First-principles data

RS-DDH run on Bi2Si3O9 (space group P63/m), Sr-for-Bi substitution (Sr_{Bi}), sublattice concentration 1/4 finished: calculated largest energy gap near the Fermi level = 3.906 eV, calculated gap between the highest occupied and lowest unoccupied levels = 2.115 eV, net spin magnetization integrated over the cell = 1 μB, maximum local spin moment = 0.161 μB
GGA-PBEsol run on Rb2CrH5 (space group P4/mmm), Ni-for-Cr substitution (Ni_{Cr}), sublattice concentration 1/4 (remark: not the ground state) finished: substitution energy = -0.9 eV